Calculated properties

a 3-atom Co cluster on θ-TaN(0001), with a full layer of NH in the places of the next N, lowest form found, unreacted with the surface by r²SCAN+rVV10 (remark: this method missed its lab check; rests on an intact structure that is metastable against reacting with the surface; the program warned about an electronic state; the slab's magnetism may be an artefact; an idealized termination) => dissociation energy for loss of one atom as an isolated adatom 1.40 eV